Q: What does vdW-DF3-opt1 give for Nb2Ti2Ge7Si (space group #5)?
A: The N(E) within ~0.4 eV of E_F is 0.367 states/eV per atom.

Task: estimate the SOGGA result for CuYbAs2 (space group #129).
Answer: N(E) within ~0.4 eV of E_F 0.241 states/eV per atom

Q: What does HSE06 hybrid DFT give for V5Se2S2 (space group #12)?
A: The N(E) within ~0.4 eV of E_F is 0.445 states/eV per atom.

Task: estimate the DFT (PBEsol) result for Bi3Pt4SbSe4 (space group #8) (remark: doubtful: the average over energy may be far from the value at the Fermi level itself, and can even change the other way).
Answer: N(E) within ~0.4 eV of E_F 0.426 states/eV per atom